DFT results

compound & space group & system & theory & remark & result \\
\hline
β-Ga2O3 & C2/m & selenium dopant on an oxygen site, charge +1, spin 1/2, on the O site with 3 Ga at a mean 1.91 Å, about C1 symmetry, nucleus: O with 4 Ga at 1.88 to 2.14 Å, 2.98 Å from the atom with the most spin & HSE06 & this charge is never the stable one & ¹⁷O Fermi contact term -15.5 MHz; uniaxial hyperfine constant b of the oxygen-17 nucleus (A∥ = a + 2b) -4.92 MHz; ¹⁷O nuclear quadrupole coupling e²Qq/h -1.99 MHz; η_Q 0.44; Voronoi spin population of the atom 0.029 electrons; l = 0 projected spin population in the atom's PAW sphere 0.002 electrons \\
lithium and titanium co-doped zinc blende GaN, 12.5 at.% Li and 25 at.% Ti on the cation sublattice & - & stress-free, one quasi-random Ga30Ti12Li6N48 cell & r2SCAN+rVV10 & - & effective number of nearest neighbors of N 3.8; mean bond length of nitrogen atoms 1.947 angstrom \\
a Si dangling bond (backed by three O) near the interface of SiO2 on Si0.75Ge0.25(110) strained to Si & - & 4.3 Å into the amorphous SiO2 from interface 2, total charge 0, reaction: Si-H + NH3 → Si-NH2 + H2 & r2SCAN & one path at one site in one model; an end point may not be fully relaxed; may include a change elsewhere in the stack; the path dips below its start; the reactants have a lower arrangement; not checked against measurements & ΔE_IS relative to a lone neutral passivated DB and NH3 gas 0.56 eV \\
α-cristobalite SiO2(101) with 4.9 single silanols per nm² & - & band of the symmetric C-H stretch of CH3 bonded to Si (3 modes per cell) at the reacting site before the step O-SiMe3* + Al2Me6 → O-Al2Me5* + SiMe4 (earlier: SiMe3(NMe2) binds at O-H and loses NMe2 as HNMe2), 1.6 nm² cell & r2SCAN+rVV10 & - & avg. bond length (stretching bonds) 1.095 angstrom; longitudinal Cartesian force constant between the bonded atoms 30.0 eV/Å² \\
amorphous In-Zn oxide (In:Zn = 5:1) & - & In atom (bonded to 6 O; 3.89 Å from the defect) at interstitial H (charge -1; as H on metal; nearest metals In at 1.8 Å, In at 2.2 Å, In at 2.8 Å, In at 3.0 Å and In at 3.3 Å) & r2SCAN & such values missed their lab check, which had only other elements; a learned potential made the glass; the structure isn't a minimum in HSE06; usually not the lowest form at this charge; the sign means little, as η is near 1 & ¹¹⁵In nuclear quadrupole coupling constant (C_Q) -214 MHz; asymmetry parameter η of the electric field gradient tensor 0.93 \\
diamond-cubic Ge & - & bismuth substitutional adjacent to a sulfur substitutional, at the measured lattice, charge 0, spin 1/2, about Cs symmetry, nucleus: S with 3 Ge at 2.31 to 2.67 Å, part of the defect, 2.67 Å from the atom with the most spin & DD-PBE0 on HSE06 geometries & this charge is never the stable one; sensitive to the k-mesh; the isotropic part lacks core polarization & A_iso(³³S) 74.1 MHz; b(³³S) [A∥ = a + 2b] 9.75 MHz \\
monoclinic ZrO2 & P2_1/c & arsenic dopant on an oxygen site, threefold O site, charge +5, As relaxed off the site, like an interstitial beside a vacancy, no free-carrier scattering, 1e20 defects/cm³, 300 K, relaxation-time approximation & HSE06 (partly with r2SCAN force constants) + T-matrix and Boltzmann transport & the same calculation in r2SCAN missed its lab check on dopants that give free carriers; the defect's scattering is probably a little low; the host's anharmonic force constants fit less well than usual & phonon frequency at 50% cumulative lattice thermal conductivity 2.7 THz; phonon mean free path Λ corresponding to a normalized cumulative thermal conductivity of 50% 16 nm \\
In-Ga-Zn oxide (amorphous, 2:1:3 metal atomic ratio) & - & H on metal at an O vacancy holding one H (charge -1; with two electrons trapped on metals) & LAK on r2SCAN geometries & such values missed their lab check, which had only other elements; a learned potential made the glass; most sites may ionize in a larger cell; some sites aren't minima in HSE06; some sites include a lasting rearrangement of the glass; most sites are probably less stable than at charge +1 & mean magnitude of the ²H quadrupolar coupling constant C_Q over 25 sites 0.057 MHz; ²H C_Q magnitude (min. of 25 sites) 0.034 MHz; magnitude of the ²H NQCC C_Q, highest of 25 sites 0.093 MHz; standard deviation (1σ) of the magnitude of the ²H quadrupolar coupling constant C_Q over 25 sites 0.014 MHz; magnitude of the ²H quadrupole coupling constant C_Q (e²qQ/h), mean of 4 sites bonded to 2 In 0.047 MHz; average absolute quadrupolar coupling constant C_Q of H-2, 5 sites bonded to 1 In and 1 Zn 0.066 MHz \\
Ni-site Pt in amorphous Ni50Zr50 & - & mean over sites & PBEsol on r2SCAN geometries & not checked against measurements; a learned potential made the glass; only 2 sites gave a value & E_sub (vs. bulk Pt and bulk Ni) -1.17 eV \\
In-Ga-Zn oxide (amorphous, 10:1:1 metal atomic ratio) & - & H atom (of a hydroxyl; nearest O at 0.970 and 2.13 Å; its O has In at 2.16 Å (which has 6 O), In at 2.22 Å (5 O), In at 2.46 Å (6 O)) at interstitial H (charge +1; as a hydroxyl; nearest metals In at 2.5 Å, In at 2.6 Å, In at 2.6 Å, In at 2.8 Å and In at 3.1 Å) & HSE06 on r2SCAN geometries & such values missed their lab check, which had only other elements; a learned potential made the glass; includes a lasting rearrangement of the glass & ²H quadrupole coupling constant C_Q 0.286 MHz; asymmetry parameter η of the electric field gradient tensor 0.04 \\
amorphous Si30B8O72 (borosilicate glass, 4 B : 15 Si) & - & reaction B-O + H2 → B-H + H-O of one molecule with one B-O bond, lowest found in a search over such bonds & rev-vdW-DF2 on r2SCAN+rVV10 geometries & barely checked against measurements; the glass is a bond-switching model; probably about 0.2 eV too low, to judge by coupled cluster on molecules & transition-state energy relative to the gas-phase molecule and pristine glass 1.76 eV \\
the gas-phase dissociation YCp2Br → YCpBr + Cp & - & - & B2GP-PLYP-D3(BJ)//ωB97X-D3(BJ) & not checked against measurements & dissociation energy at 0 K 4.68 eV \\
B-Nb2O5 & C2/c & gold dopant on a niobium site & r2SCAN with HSE06 band edges & a further charge may be stable & highest stable defect charge state 4 e; minimum stable charge q_min -4 e \\
rutile GeO2 & P4_2/mnm & ruthenium dopant on a germanium site, charge 0, spin 1, about D2h symmetry, nucleus: O with 2 Ge at 1.88 Å and 1 Ru at 1.95 Å, 1.95 Å from the atom with the most spin, mean of 2 alike & HSE06 & - & ¹⁷O Fermi contact term 0.30 MHz; uniaxial hyperfine constant b of the oxygen-17 nucleus (A∥ = a + 2b) -4.77 MHz; ¹⁷O nuclear quadrupole coupling e²Qq/h 7.28 MHz; η_Q 0.05; Voronoi spin population of the atom 0.080 electrons; p-orbital spin population in the atom's PAW sphere 0.049 electrons \\
beta-Si3N4 & P6_3/m & boron dopant on a silicon site adjacent to a titanium dopant on a silicon site, charge 0, spin 1/2, about Cs symmetry, nucleus: N with 3 Si at 1.74 to 1.75 Å, 2.82 Å from the atom with the most spin, mean of 2 alike & PBEsol on HSE06 geometries & - & isotropic part of the nitrogen-14 hyperfine tensor 3.77 MHz; axial part b of the ¹⁴N hyperfine interaction (A∥ = a_iso + 2b) 4.52 MHz; ¹⁴N nuclear quadrupole coupling constant -1.40 MHz; Voronoi spin population of the atom 0.086 electrons \\
Si2N2O & Cmc2_1 & fluorine dopant on an oxygen site adjacent to a phosphorus dopant on a silicon site, charge +1, spin 1/2, about C1 symmetry, nucleus: O with 2 Si at 1.61 to 1.63 Å, 4.11 Å from the atom with the most spin & DD-PBE0 on HSE06 geometries & - & ¹⁷O Fermi contact term -3.78 MHz; uniaxial hyperfine constant b of the oxygen-17 nucleus (A∥ = a + 2b) -1.00 MHz; ¹⁷O nuclear quadrupole coupling e²Qq/h -5.59 MHz; Voronoi spin population of the atom 0.006 electrons \\
(111) surface of CaF2 & - & reaction Ca* + 2 F* + HI(g) → Ca vacancy + CaFI(g) + HF(g) at a top Ca atom (originally bonded to 7 F), 1.52 nm² cell & ωB97M-V//r2SCAN+rVV10 & r2SCAN+rVV10 missed its lab check on which materials etch & overall reaction energy per atom removed 6.22 eV \\
rock salt AlN with Be on 25% of the cation sites and Sn on 25% of the cation sites & - & stress-free, one quasi-random Al24Be12Sn12N48 cell & r2SCAN+rVV10 & not checked against measurements & lattice parameter a 4.213 angstrom \\
a-CaMgSi2O6 & - & reaction Ca-O + HF → Ca-F + H-O of one molecule with one Ca-O bond, at one 2.43 Å bond picked as typical, with the attacked Ca bonded to 7 O, and the leaving O to 1 Si and 3 Ca at angles of 105°, 110° and 117° to the bond & transition-state theory on r2SCAN+rVV10 & not checked against measurements; a learned potential made the glass; other bonds change too; may be several orders of magnitude too high; the search is unsure in glasses with a metal; no tunnelling or back reaction & common logarithm of the rate constant in s⁻¹ at T = 25 °C, given a molecule neighboring the bond -0.7; common logarithm of the rate per bond in s⁻¹ at sorption equilibrium with 1 bar of gas at 25 °C -0.7 \\
bromellite (BeO) & - & boron dopant on a beryllium site adjacent to a hydrogen interstitial defect, charge -2, atom: B with 1 H at 1.13 Å, 2 O at 1.58 to 1.59 Å and 2 Be at 1.85 to 1.92 Å, part of the defect & r2SCAN & - & net Bader charge on B in the ground state 0.68 e \\
the gas-phase dissociative ionization e⁻ + AsCl2(SMe) → AsCl2 + SMe⁺ (rearranged) + 2 e⁻ & - & - & ωB97M-V//ωB97X-D3(BJ) & not checked against measurements & 0 K thermochemical limit for the reaction 10.31 eV \\
diamond(111), with one H on each top C atom & - & surface C atom (bonded to 3 C, and to Mo of the adsorbate; 0.1 Å above the adsorbate-free surface's top heavy atom) beside the adsorbed product of the step C-H* + MoO2Cl2 → C-MoO2Cl* + HCl, coverage 1.14 per nm² & r2SCAN ΔSCF on r2SCAN+rVV10 geometries & its lab check passed, but had no case like this; the product may have lower forms & C 1s BE (vs. E_vac of the adsorbate-free surface, one-point calibration to experiment) 287.98 eV; carbon 1s core-electron binding energy shift (ΔCEBE) from the same level in the substrate -0.22 eV; initial-state contribution to the C 1s core-level shift relative to the substrate peak 0.17 eV; final-state (screening) contribution to the C 1s binding energy shift from the substrate line -0.39 eV \\
NH2* + O* → NH* + OH* over the Mo/Si-terminated (110) face of tetragonal MoSi2 & - & - & rev-vdW-DF2 & this method missed its lab check & E_act vs. separately adsorbed reactants 1.00 eV \\
amorphous Ga-Zn oxide (Ga:Zn = 1:2) & - & Zn atom (bonded to 4 O; 3.35 Å from the defect) at interstitial H (charge -1; as H on metal; nearest metals Zn at 1.7 Å, Ga at 1.8 Å, Ga at 2.7 Å, Zn at 2.8 Å and Zn at 3.0 Å) & r2SCAN & such values missed their lab check; a learned potential made the glass; usually not the lowest form at this charge; includes a lasting rearrangement of the glass & ⁶⁷Zn NMR quadrupolar coupling parameter C_Q 17.2 MHz; asymmetry parameter η of the electric field gradient tensor 0.62 \\
diamond cubic Si & - & palladium substitutional adjacent to a hydrogen interstitial defect, in its lowest form at each charge & DD-r2SCAN & - & trap level E_t − E_v (0/1+) 0.42 eV; pressure derivative of the (+1/0) level position above the valence-band maximum 0 meV/GPa; pressure coefficient of the (+1/0) transition level relative to the conduction band, as depth below the CBM -17 meV/GPa \\
4H-SiC & - & vanadium dopant on a silicon site adjacent to a silicon monovacancy, 4H polytype, charge -1, spin 1, on the hexagonal site of Si and the quasi-cubic site of Si, about Cs symmetry, nucleus: Si with 4 C at 1.83 to 1.90 Å, 3.7 Å from the atom with the most spin, mean of 2 alike & DD-PBE0 on HSE06 geometries & - & Voronoi spin population of the atom 0.004 electrons \\
4H-SiC(11-20)/SiO2 interface structure & - & Si atom (bonded to 2 O at 1.64 to 1.77 Å and 2 C at 1.86 to 1.88 Å; 3.2 Å from the defect's centre; 0.7 Å into the 4H-SiC from the interface) at a Si vacancy (charge +2; 0.7 Å into the 4H-SiC from the interface) in a stack & HSE06 & one small model of the interface; includes a wider rearrangement of the stack; atoms move off their sites & IAO-derived net atomic charge q(Si) in the ground state 1.41 e \\
single adatom of Nb on a one-layer-thick MoTe2 sheet & - & - & r2SCAN+rVV10 & the program warned about an electronic state & shortest distance to an Te atom at the transition state of the lowest-barrier hop 2.72 angstrom; z_TS − z_top(clean) for the lowest-barrier hop 2.05 angstrom; Bader charge at the transition state for the most favourable hop 0.50 e; absolute Hirshfeld spin moment of the adatom at the saddle point of the easiest hop 3.66 μ_B \\
elementary step H2O* → OH* + H* at the Hf/N-terminated (100) surface of HfN & - & - & harmonic transition-state theory on optB88-vdW//rev-vdW-DF2 & the same calculation in rev-vdW-DF2 missed its lab check on barriers & log10 of the forward rate constant in s⁻¹ at 200 °C 8.9; log10 of the forward rate constant in s⁻¹ at 300 °C 9.4; log10 of the forward rate constant in s⁻¹ at 400 °C 9.8; log10 k_b (s⁻¹ per site, unit coverages) at 300 °C -5.2; log10 of the reaction probability per gas-surface collision at 300 °C 0.0 \\
short-circuited W(110)/Hf0.5Zr0.5O2(001)/W(110) capacitor with a polar Pca2_1 film & - & 8 cation planes thick, ordered alloy, bcc W strained to fit the film, abrupt single-domain model, polarization counted from cubic fluorite, with 1/2 O removed and 1/2 F added for each outermost cation at its top interface, polarized toward the top interface & TASK on r2SCAN+rVV10 geometries & not checked against measurements & internal electric field along the film normal (positive along the polarization) 2.3 MV/cm \\
In-Ga-Zn oxide (amorphous, 3:2:1 metal atomic ratio) & - & O atom (bonded to 1 In and 2 Ga; to 2 In and 2 Ga without the defect; 3.88 Å from the defect) at an O vacancy (charge 0; the missing O was bonded to 1 In and 2 Ga; nearest metals In at 1.7 Å, Ga at 1.8 Å, Ga at 2.6 Å, Ga at 3.1 Å and In at 3.8 Å) & r2SCAN & such values missed their lab check; a learned potential made the glass & electric quadrupole coupling constant C_Q of the O-17 nucleus 3.97 MHz; asymmetry parameter η of the electric field gradient tensor 0.07 \\
Ir(111) with 8.8 F/nm² on the terrace & - & etch step *IrF5 + *F → IrF6(g) (the Ir is an adatom, and takes F from the terrace), 1.02 nm² cell & RPBE//r2SCAN+rVV10 & not checked against measurements; the open-shell product is less sure & energy change of reaction through to fully separated products 0.27 eV; E_des (from the most stable adsorbed form found) 0.32 eV \\